Calculated properties

Si diffusion along the coincidence-site-lattice interface between Rh(111) and β-Si3N4(0001), matched at 25:3 surface cells, rotated by 30°, Si3N4 strained by 2% and 2%; r2SCAN (remark: this method missed its lab check; an idealized interface); energy of substitutional Si above the most favourable Si configuration there 0.00 eV; relative energy of the substitutional Si–vacancy pair on Rh sites, referenced to the most stable Si state there 0.95 eV; excess energy of interstitial or interstitialcy Si over the most favorable Si state there 0.90 eV